Calculated properties

| formula | space group | case | functional | remark | result | experimental value |
|---|---|---|---|---|---|---|
| m-hafnium dioxide | - | cobalt at an interstitial site, N↑ − N↓ equivalent to 1 μB at q = 0 and 0 μB at q = -1 | r2SCAN | this method missed its lab check | (0/1-) level relative to the valence band maximum 3.94 eV; (0/1-) level's depth below the conduction band minimum 0.64 eV | - |
| 4H-carborundum | - | silicon vacancy next to a silicon vacancy, kk configuration on Si sites, total magnetic moment 2 μ_B for q = 0 and 3 μ_B for q = -1 | HSE06 | the same atoms are lower as another defect; the spin is unsure; may be a broken-symmetry spin state | (0/1-) level relative to the valence band maximum 1.69 eV; (0/1-) level's depth below the conduction band minimum 1.45 eV | - |
| wurtzite gallium mononitride | - | tungsten at an interstitial site, spin magnetic moments of 1 and 2 μB in charge states +3 and +2, respectively, metastable in charge state +3 | DD-r2SCAN | - | (3+/2+) level relative to the valence band maximum 1.49 eV; (3+/2+) level's depth below the conduction band minimum 2.20 eV | - |
| β-trisilicon tetranitride | - | selenium substitutional on nitrogen, N site with 3 Si ligands, mean bond length 1.74 Å, net spin moment 0 μB when the charge is -1 and 1 μB when it is -2, metastable geometry at charge -1 | r2SCAN | it has rearranged away from the named sites; one charge is never the lowest (negative U); this method missed its lab check | (1-/2-) level relative to the valence band maximum 3.57 eV; (1-/2-) level's depth below the conduction band minimum 1.42 eV | - |
| InGaZnO4 | P2/m | vacancy of O next to a vacancy of O, with its cations ordered, on the O site with 3 In + 1 Zn neighbours at a mean 2.12 Å and the O site with 3 In + 1 Zn neighbours at a mean 2.12 Å, net spin 1 μB at charge +1 and 0 μB at charge 0, in a metastable form at charge 0 | DD-r2SCAN | one charge is never the lowest (negative U) | (1+/0) level relative to the valence band maximum 3.72 eV; (1+/0) level's depth below the conduction band minimum 0.36 eV | - |
| wurtzite aluminium nitride | P6<sub>3</sub>mc | iridium substitutional on aluminum | G0W0 from r2SCAN + r2SCAN relaxation energies | spin-orbit coupling matters here, and is left out; less sure for a partly filled d or f shell; a charge may not be stable; an unsure finite-size correction; the host's gap may be too narrow; not converged with the cell's size; not checked against measurements | (3-/4-) level relative to the valence band maximum 5.96 eV | - |
| 2H-molybdenum(IV) sulfide | P6<sub>3</sub>/mmc | tantalum at an interstitial site | r2SCAN+rVV10 with HSE06 band edges | a lower state may be missing; spin-orbit coupling matters here, and is left out; less sure for a partly filled d or f shell | (2+/1+) level relative to the valence band maximum 0.96 eV; (2+/1+) level's depth below the conduction band minimum 0.52 eV | - |
| rutile titanium(IV) oxide | P4<sub>2</sub>/mnm | barium substitutional on titanium | HSE06 | the host's gap is unsure | (0/2-) level relative to the valence band maximum 1.36 eV; (0/2-) level's depth below the conduction band minimum 2.05 eV | - |
| ferroelectric orthorhombic zirconium oxide | - | potassium substitutional on zirconium | r2SCAN with HSE06 band edges + a polaron self-interaction correction | a charge may not be stable; the host's gap may be too narrow; the carriers probably lie mostly on the host's atoms | (1-/2-) level relative to the valence band maximum 1.43 eV; (1-/2-) level's depth below the conduction band minimum 4.07 eV; (2-/3-) level relative to the valence band maximum 1.59 eV; (2-/3-) level's depth below the conduction band minimum 3.90 eV | - |
| Si<sub>2</sub>ON<sub>2</sub> (disilicon dinitride oxide) | Cmc2<sub>1</sub> | molybdenum at an interstitial site | DD-RSH-CAM | a lower state may be missing; less sure for a partly filled d or f shell; the carriers may be the host's own; a charge may not be stable; the host's gap may be too wide; this method missed its lab check | (3-/4-) level relative to the valence band maximum 7.71 eV; (3-/4-) level's depth below the conduction band minimum 0.40 eV | - |
| diamond cubic elemental silicon | Fd-3m | substitutional niobium dopant | DD-RSH-CAM | less sure for a partly filled d or f shell | (1+/0) level relative to the valence band maximum 0.32 eV; (1+/0) level's depth below the conduction band minimum 0.76 eV; (0/1-) level relative to the valence band maximum 0.68 eV; (0/1-) level's depth below the conduction band minimum 0.41 eV | Si (Fd-3m): defect level below the conduction band 0.62 eV (for Nb, donor, Nb implanted, junction space-charge techniques), defect level below the conduction band 0.28 eV (for Nb, acceptor, Nb implanted, junction space-charge techniques) |
| substitutional N on the O site in amorphous In-Zn-O (In:Zn = 2:1) | - | at an O site with original In–O bond lengths of 2.05, 2.11 and 2.13 Å | r2SCAN | a learned potential made the glass; not checked against measurements, and a related check on crystals missed; one site in one model | (1+/1-) level relative to the valence band maximum 0.68 eV | - |
| α-quartz silicon(IV) oxide | - | aluminum substitutional on silicon, lowest-energy configuration for each charge state | DD-r2SCAN | not checked against measurements | (0/1-) level relative to the valence band maximum 3.06 eV; pressure coefficient of ε(0/-1) − E<sub>V</sub> 4 meV/GPa; d(E<sub>C</sub> − E<sub>T</sub>)/dp, 0/-1 level 125 meV/GPa | - |
| Ge atom occupying the N lattice site of a freestanding h-BN single layer | - | - | dielectric-dependent range-separated hybrid r2SCAN | such values missed their lab check | (1+/0) level relative to the valence band maximum 1.82 eV; (+1/0) charge transition level relative to the vacuum level -6.03 eV; (0/1-) level relative to the valence band maximum 4.49 eV; (0/-1) charge transition level relative to the vacuum level -3.35 eV | - |
| C | Fd-3m | N on C's site next to interstitial C, in its lowest form at each charge | HSE06 | - | (1+/0) level relative to the valence band maximum 0.71 eV; pressure coefficient of ε(+1/0) − E<sub>V</sub> 0 meV/GPa; d(E<sub>C</sub> − E<sub>T</sub>)/dp, +1/0 level 5 meV/GPa | - |